Calculated properties

| Crystal | Symmetry | Case | Theory | Remark | Result |
|---|---|---|---|---|---|
| ordered Mg0.25Cd0.75Te (210) | P-43m, No. 215 | half a layer of Cd termination above half a layer of Te, Mg (out of MgCd) and 2 Te, from the bulk band edges | r2SCAN+rVV10 | - | CBM depth below vacuum 3.82 eV |
| In6WO12 | R-3, No. 148 | H at an interstitial site (H_i) | r2SCAN with HSE06 band edges | further charges may be stable | donor level (+/0) above E_v 3.53 eV; donor ionization energy (+/0) 0.17 eV |
| Co0.5Rh1.5MnSn | Fm-3m | random alloy | r2SCAN meta-GGA | - | heat of mixing -5.2 meV/atom; solid-solution interaction parameter W -0.055 eV per shared site; net spin magnetization 1.27 Bohr magnetons per atom; ρ 9.99 g cm⁻³; departure of the cell volume from Vegard's law (positive if larger) 0.8 % |
| chalcopyrite cadmium tin diarsenide | - | As-site O (O_As) | HSE06 hybrid DFT | - | donor level (+/0) above E_v 0.28 eV; donor ionization energy (+/0) 0.00 eV |